Calculated properties

Formula; Space group; Functional; Remark; ΔHf [eV/atom]
InRh₃; P6₃/mmc, no. 194; r²SCAN; -; -0.19
Ni₄Mg₂C; I4₁/amd, no. 141; BLYP; doubtful: it includes the strain energy of another functional's geometry; -0.21